First-principles data

With DFT (PBEsol), we obtain for the (0001) facet of BaMg$_{3}$ in P6$_{3}$/mmc (5.4 Å film) (remark: doubtful) a work function Φ of 2.65 eV.
Calculations on Zn$_{2}$MnPN$_{4}$ in Fmm2 with PBE0 (remark: doubtful) yield a theoretical widest gap in the density of states around E$_{F}$ of 1.910 eV.
Calculations on the (001) facet of Sr$_{3}$Au$_{2}$Ge$_{2}$ in C2/m (7.2 Å film) with DFT (PBEsol) yield a work function Φ of 3.00 eV.
Calculations on TiNiAl$_{2}$ in Cmcm with DFT (PBEsol) yield a lowest optical phonon frequency at Γ (imaginary shown as negative) of 158.8 cm^-1.
With HSE06 hybrid DFT, we obtain for BaMgZr$_{2}$O$_{6}$ in I$\bar{4}$2m a ρ$_{calc}$ of 5.524 g cm⁻³, a mean distance to the closest neighbouring atom of 2.171 Å, an a-axis lattice constant of 5.665 Å, a c-axis length of 8.245 Å, an average distance from Ba to its 12 nearest neighbors of 2.909 Å and an average distance from Mg to its 12 nearest neighbors of 2.857 Å.
Calculations on Si$_{4}$CSn$_{3}$ in Pmm2 with DFT (PBEsol) yield an atomic volume of 21.5 A^3/atom.
Calculations on a neutral missing antimony atom (v_Sb) (site 2 of 4) in a sheet of ordered Sb2S0.5Se0.5Te2 (20-atom supercell) with revTPSS (remark: doubtful) yield a cell spin magnetic moment of 0.000 Bohr magnetons and a largest on-site spin moment of 0.000 Bohr magnetons.
Calculations on a sheet of SnGeO3 in P21/c (2 layers) with DFT-LDA yield a m$_{e}$* of 0.63 mₑ.
Calculations on neutral Vac$_{\mathrm{C}}$ (next to 2 Ti and 4 V) in TiVC in I$\bar{4}$m2 (30-atom cell, from the pure elements) with MACE-MPA-0 (machine-learned potential) yield a formation energy E$_{f}$ of 1.79 eV.
Calculations on neutral V$_{\mathrm{S}}$ (site 2 of 4) in TaTi$_{2}$SnS$_{8}$ in C2/m (24-atom cell) with r²SCAN+D3(BJ) yield a near-Fermi-level density of states (DOS, window half-width ≈ 0.4 eV) of 0.539 states/eV per atom.
With TASK, we obtain for Mg2C in Fm-3m a theoretical min. direct gap of 2.561 eV.
With MS0, we obtain for Ag$_{\mathrm{Cd}}$ (site 2 of 2) in ordered Mg$_{0.5}$Cd$_{0.5}$Se in Cm (1 in 8) a theoretical widest gap in the density of states around E$_{F}$ of 1.654 eV and a theoretical energy of the lowest unoccupied state relative to the highest occupied state of 0.126 eV.
With DFT (PBEsol), we obtain for the (001) facet of Zn$_{3}$In in Cmcm (8.4 Å film) a specific surface energy of 0.75 J/m2.
With HSE06 hybrid DFT, we obtain for a neutral Cl-on-Tc antisite in TcF2Cl2 in Cmmm (30-atom cell, from the pure elements) (remark: doubtful: it includes the strain energy of another functional's geometry) a formation energy E$_{f}$ of 6.92 eV.
With DFT (PBEsol), we obtain for N substituting for O (site 5 of 5) in Cs2Bi2O5 in P1 (5% N) an a-axis lattice constant of 5.921 Å, a b-axis length of 6.554 Å, a c-axis length of 7.020 Å, an average distance from the impurity site to the 2 nearest atoms of 2.162 Å and a volume change per atom of 0.769 %.
With r2SCAN meta-GGA, we obtain for neutral V$_{\mathrm{Zr}}$ in ScZr$_{3}$N in Pm$\bar{3}$m (35-atom cell) a near-Fermi-level density of states (DOS, window half-width ≈ 0.4 eV) of 0.877 states/eV per atom.